Formula; Space group; Theory; Maximum local magnetic moment [μB]; Saturation magnetization [T]; Energy of the lowest non-ferromagnetic order relative to the ferromagnetic state [meV per magnetic atom]
CaCuF4; I4/mcm; r2SCAN+rVV10; 0.77; 0.00; -2